DFT results

r2SCAN gives CoPtGe2 [No. 26] an interband ε2 (0.5 eV) of 5.9, an interband ε2 (0.75 eV) of 12, an interband ε2 (1 eV) of 15, an interband ε2 (1.25 eV) of 20, an interband ε2 (1.5 eV) of 22 and an interband ε2 (2 eV) of 26.

r2SCAN gives La2Rh3CuGa4 [No. 115] an interband ε2 (0.5 eV) of 80, an interband ε2 (0.75 eV) of 47, an interband ε2 (1 eV) of 41, an interband ε2 (1.25 eV) of 25, an interband ε2 (1.5 eV) of 17 and an interband ε2 (2 eV) of 18.